{"formula": "Sr₁₅Cu₈Ir₈VO₄₈", "sg": "P1", "xc": "r2SCAN+U", "crystal density [g/cm³]": 6.97, "E_compound − E_competing phases [meV/atom]": 55}